Computed values

- orthorhombic Ag3Sn (space group Pmmn), D0a structure, axes b < c < a, in shear on (010) along [100], other stresses relaxed: r²SCAN small-strain shear modulus 32 GPa
- ZnS (space group F-43m), in shear on (111) along [11-2], other stresses relaxed: r²SCAN small-strain shear modulus 26.9 GPa
- orthorhombic Cu3Sn (space group Pmmn), D0a structure, axes b < c < a, in shear on (001) along [010], other stresses relaxed: r²SCAN small-strain shear modulus 58 GPa
- CdS (space group F-43m), in shear on (111) along [1-10], other stresses relaxed: r²SCAN small-strain shear modulus 11.8 GPa
- cubic zirconium nitride (space group Fm-3m), in shear on (110) along [001], other stresses relaxed: r²SCAN small-strain shear modulus 126 GPa